Computed values

compound & symmetry & system & functional & remark & result \\
\hline
benchrotrene (C9H6CrO3) & P21/m, monoclinic & substitutional Cl impurity at the O site (Cl_O), site 4f at 0.43 0.06 0.28 & r2SCAN+rVV10 with HSE06 band edges & - & emission width at 300 K (electron capture at charge +1) 0.61 eV \\
LaGa2 & P6/mmm & neutral Ga vacancy, Ga-rich & DFT-r2SCAN & - & formation energy 2.3 eV \\
Rb5LiO2Te & P4/mmm, tetragonal & substitutional Ni impurity at the Li site (Ni_Li) & r2SCAN+rVV10 with HSE06 band edges & further charges may be stable; Its formation energy is below zero at every Fermi level, so either the crystal takes up this defect in bulk, or a competing phase that would limit it isn't listed & emission width at 300 K (hole capture at charge 0) 0.46 eV \\
SrNbO3 (001) surface & Pnma, orthorhombic & terminated by 2 O over O & DFT-r2SCAN & - & outer atoms move out from slab middle (O) -0.32 Å \\
quartz (silicon(IV) oxide) & P3221, trigonal & Hf–F complex (Hf_Si–F_O) & DFT-r2SCAN & - & binding energy (positive if they attract) (F_O(+1) + Hf_Si(0) → F_O–Hf_Si(+1)) 0.95 eV; binding energy (positive if they attract) (F_O(-1) + Hf_Si(0) → F_O–Hf_Si(-1)) 0.96 eV \\
Lu2O2(O2) & C2/m & self-trapped electron & DFT-r2SCAN & - & trapping energy 2.67 eV; level below conduction band 4.18 eV; distortion energy 1.51 eV; hopping barrier 0.88 eV \\
Sr2CoWO6 & P-1 & (01-2) surface, ending in O over O & r2SCAN+U & - & filled surface states above valence top 0.24 eV; tensile surface stress averaged over directions 0.4 N/m \\
KNbPdTe3 & P21/m, monoclinic & - & r2SCAN+rVV10 & - & formation energy -0.7 eV per atom \\
caesium tin iodide (CsSnI3) & P4/mbm, tetragonal & (001) face, terminated by half a plane of SnI2 over CsI, from the bulk band edges & r2SCAN+rVV10 & - & electron affinity 3.8 eV \\
tetragonal sodium tetrahydridoborate & P42/nmc, tetragonal & vacant Na site (Va_Na) & DFT-HSE06 & - & transition level above valence band (+1/-1) 2.78 eV; transition level below conduction band (+1/-1) 4.83 eV \\
Ni5O6 (10-1) surface & C2/m, monoclinic & terminated by Ni5O6 over Ni5O6, from the bulk band edges & DFT-r2SCAN & - & ionization potential 5.2 eV \\
SrV6O11 (0001) surface & P63/mmc, hexagonal & terminated by V over 4 O & DFT-r2SCAN & - & work function 3.9 eV \\